crystal, symmetry, system, theory, remark, result, measured
orthorhombic Al₂Ga₄PAs₅, #25, -, HSE06 hybrid DFT, -, ρ 4.540 g/cm3; average nearest-neighbor distance 2.431 angstrom; lattice parameter a 3.996 angstrom; cell length b 11.99 angstrom; c lattice constant 5.637 angstrom; average distance from Al to its 4 nearest neighbors 2.441 angstrom, -
MgZnZr2Rh2, Imma, -, r2SCAN meta-GGA, -, ρ 7.758 g/cm3; average nearest-neighbor distance 2.744 angstrom; lattice parameter a 4.613 angstrom; cell length b 4.622 angstrom; c lattice constant 19.19 angstrom; average distance from Mg to its 14 nearest neighbors 2.936 angstrom, -
Al2Se2ClBr, Cm, -, HSE06+D3, -, ρ 3.050 g/cm3; average nearest-neighbor distance 2.254 angstrom; lattice parameter a 14.71 angstrom; cell length b 3.792 angstrom; c lattice constant 6.413 angstrom; lattice angle β of the conventional cell 95.21 deg, -
triclinic Zr₄S₂TeSe₅, #1, -, r²SCAN+D3(BJ), -, ρ 5.105 g/cm3; average nearest-neighbor distance 2.640 angstrom; lattice parameter a 7.270 angstrom; cell length b 7.349 angstrom; c lattice constant 7.557 angstrom; average distance from Se to its 3 nearest neighbors 2.691 angstrom, -
rock-salt GaN, -, +4.5% biaxial strain in the (110) plane, HSE06 hybrid DFT, -, ρ 6.940 g/cm3; average nearest-neighbor distance 2.136 angstrom; smallest first-neighbour distance of nitrogen 2.136 angstrom; distance from nitrogen to the furthest atom in its first coordination sphere 2.199 angstrom; out-of-plane strain ε_⊥ for the (110) orientation -1.587 %, "unstrained GaN (wurtzite, P63mc): density = 6.1 g/cm³ (300 K)"
Ba2PtAu, Amm2, -, r2SCAN meta-GGA, -, ρ 8.786 g/cm3; average nearest-neighbor distance 3.170 angstrom; lattice parameter a 4.774 angstrom; c lattice constant 11.93 angstrom; average distance from the Ba site to its 7 nearest neighbors 3.357 angstrom, -
rock-salt ZrC, #225, +3% biaxial strain in the (110) plane, r2SCAN meta-GGA, -, ρ 6.269 g/cm3; average nearest-neighbor distance 2.375 angstrom; smallest first-neighbour distance of carbon 2.375 angstrom; distance from carbon to the furthest atom in its first coordination sphere 2.426 angstrom; out-of-plane strain ε_⊥ for the (110) orientation -1.422 %, "unstrained ZrC (cubic, Fm-3m): density = 6.73 g/cm³ (293 K)"
trigonal Ca₃Zn₃S₄Te₂, #156, -, r2SCAN meta-GGA, -, ρ 3.485 g/cm3; average nearest-neighbor distance 2.535 angstrom; lattice parameter a 4.171 angstrom; c lattice constant 22.13 angstrom; average distance from the Ca site to its 4 nearest neighbors 2.830 angstrom, -
monoclinic SnTaNbSO₅, #8, -, r2SCAN meta-GGA, -, ρ 5.587 g/cm3; average nearest-neighbor distance 1.988 angstrom; lattice parameter a 10.77 angstrom; cell length b 3.818 angstrom; c lattice constant 8.483 angstrom; lattice angle β of the conventional cell 120.7 deg, -
trigonal SrCa₂P₂, #164, -, r2SCAN meta-GGA, -, ρ 2.663 g/cm3; average nearest-neighbor distance 2.920 angstrom; lattice parameter a 4.699 angstrom; c lattice constant 7.490 angstrom; average distance from the Ca site to its 4 nearest neighbors 2.874 angstrom, -
Cd2MgZn3Te6, P1, -, r2SCAN meta-GGA, -, ρ 5.314 g/cm3; average nearest-neighbor distance 2.690 angstrom; lattice parameter a 7.740 angstrom; cell length b 7.740 angstrom; c lattice constant 7.746 angstrom; average distance from Zn to its 4 nearest neighbors 2.664 angstrom, -
YAsO2F2, P-4m2, -, r2SCAN meta-GGA, -, ρ 5.099 g/cm3; average nearest-neighbor distance 2.167 angstrom; lattice parameter a 3.758 angstrom; c lattice constant 5.391 angstrom; average distance from the As site to its 8 nearest neighbors 2.323 angstrom, -
trigonal TiMo₃C₂P₂, #156, -, r2SCAN meta-GGA, -, ρ 6.955 g/cm3; average nearest-neighbor distance 2.243 angstrom; lattice parameter a 3.210 angstrom; c lattice constant 11.28 angstrom; average distance from the Mo site to its 3 nearest neighbors 2.152 angstrom, -
triclinic SnSi₂P₃, #1, -, r²SCAN+rVV10, -, ρ 3.288 g/cm3; average nearest-neighbor distance 2.304 angstrom; lattice parameter a 6.310 angstrom; cell length b 6.311 angstrom; c lattice constant 8.121 angstrom; average distance from Sn to its 3 nearest neighbors 2.528 angstrom, -
tetragonal ordered Zn₀.₈Hg₀.₂O, #87, -, r2SCAN meta-GGA, -, ρ 8.401 g/cm3; average nearest-neighbor distance 2.060 angstrom; lattice parameter a 7.047 angstrom; c lattice constant 4.315 angstrom; average distance from the Zn site to its 6 nearest neighbors 2.175 angstrom, -
Pd2Ni4Zn5Cd, I4/mmm, -, r2SCAN meta-GGA, -, ρ 9.515 g/cm3; average nearest-neighbor distance 2.520 angstrom; lattice parameter a 3.988 angstrom; c lattice constant 19.47 angstrom; average distance from Zn to its 13 nearest neighbors 2.687 angstrom; average distance from Cd to its 13 nearest neighbors 2.720 angstrom, -
tetragonal Zr₂SiGeO₈, #119, -, r2SCAN meta-GGA, -, ρ 4.994 g/cm3; average nearest-neighbor distance 1.760 angstrom; lattice parameter a 6.675 angstrom; c lattice constant 6.137 angstrom; average distance from Si to its 4 nearest neighbors 1.633 angstrom; average distance from Ge to its 4 nearest neighbors 1.737 angstrom, -
monoclinic Sn₃Ge₃Se₂Te₄, #8, -, r²SCAN+rVV10, -, ρ 6.097 g/cm3, -
cubic NbV₄W, #216, -, r2SCAN meta-GGA, -, ρ 9.135 g/cm3; average nearest-neighbor distance 2.633 angstrom; lattice parameter a 7.043 angstrom; average distance from the Nb site to its 16 nearest neighbors 2.952 angstrom, -
trigonal Be₄Zn₄S₅Se₃, #156, -, r2SCAN meta-GGA, -, ρ 3.990 g/cm3; average nearest-neighbor distance 2.226 angstrom; lattice parameter a 3.704 angstrom; c lattice constant 24.34 angstrom; average distance from the Be site to its 4 nearest neighbors 2.224 angstrom, -
HfTi2Ga, Pmmm, -, DFT (PBEsol), -, ρ 8.388 g/cm3; average nearest-neighbor distance 2.792 angstrom; lattice parameter a 3.010 angstrom; cell length b 3.637 angstrom; c lattice constant 6.220 angstrom; average distance from the Ga site to its 12 nearest neighbors 2.857 angstrom, -
orthorhombic K₂V₂Br₅Cl, #38, -, HSE06 hybrid DFT, not the ground state, ρ 3.364 g/cm3; average nearest-neighbor distance 2.795 angstrom; lattice parameter a 6.457 angstrom; cell length b 7.415 angstrom; c lattice constant 12.68 angstrom; average distance from the K site to its 12 nearest neighbors 3.795 angstrom, -
In3AlN2As2, R3m, -, r2SCAN meta-GGA, -, ρ 5.645 g/cm3; average nearest-neighbor distance 2.265 angstrom; lattice parameter a 3.824 angstrom; c lattice constant 38.28 angstrom; average distance from the N site to its 4 nearest neighbors 2.254 angstrom, -
monoclinic CdSn₂Te₂Se, #5, -, r2SCAN meta-GGA, -, ρ 6.438 g/cm3; average nearest-neighbor distance 2.932 angstrom; lattice parameter a 7.586 angstrom; cell length b 13.03 angstrom; c lattice constant 7.594 angstrom; lattice angle β of the conventional cell 109.9 deg, -
hexagonal LaRhAs, #194, -, r2SCAN meta-GGA, -, ρ 7.952 g/cm3; average nearest-neighbor distance 2.720 angstrom; lattice parameter a 4.263 angstrom; c lattice constant 8.404 angstrom; average distance from the Rh site to its 3 nearest neighbors 2.461 angstrom, -
orthorhombic ordered Si₀.₅Ge₀.₅, #51, -, r2SCAN meta-GGA, -, ρ 3.920 g/cm3; average nearest-neighbor distance 2.385 angstrom; lattice parameter a 3.921 angstrom; cell length b 3.926 angstrom; c lattice constant 5.544 angstrom; shortest interatomic distance involving Si 2.368 angstrom, -
MgCd3Zn2Se6, P3m1, -, r2SCAN meta-GGA, -, ρ 5.074 g/cm3; average nearest-neighbor distance 2.542 angstrom; lattice parameter a 4.194 angstrom; c lattice constant 20.76 angstrom; average distance from the Se site to its 4 nearest neighbors 2.579 angstrom, -
orthorhombic ScRhAgAu, #47, -, r2SCAN meta-GGA, -, ρ 11.36 g/cm3; average nearest-neighbor distance 2.778 angstrom; lattice parameter a 3.871 angstrom; cell length b 3.984 angstrom; c lattice constant 4.289 angstrom; average distance from the Ag site to its 12 nearest neighbors 2.865 angstrom, -
cubic MgAgPdZn, #216, -, r2SCAN meta-GGA, -, ρ 8.102 g/cm3; average nearest-neighbor distance 2.725 angstrom; lattice parameter a 6.293 angstrom; average distance from the Ag site to its 8 nearest neighbors 2.725 angstrom, -
cubic Sc₄CuRu₃, #229, -, DFT (PBEsol), -, ρ 7.088 g/cm3; average nearest-neighbor distance 2.750 angstrom; lattice parameter a 6.351 angstrom; average distance from Ru to its 8 nearest neighbors 2.750 angstrom; average distance from Cu to its 8 nearest neighbors 2.750 angstrom, -
monoclinic V₄Ir, #12, -, r2SCAN meta-GGA, -, ρ 9.885 g/cm3; average nearest-neighbor distance 2.517 angstrom; lattice parameter a 12.03 angstrom; cell length b 4.153 angstrom; c lattice constant 2.685 angstrom; lattice angle β of the conventional cell 97.53 deg, -
orthorhombic W₂VSi₆, #21, -, r2SCAN meta-GGA, -, ρ 8.285 g/cm3; average nearest-neighbor distance 2.499 angstrom; lattice parameter a 4.580 angstrom; cell length b 7.962 angstrom; c lattice constant 6.454 angstrom; average distance from the W site to its 10 nearest neighbors 2.612 angstrom, -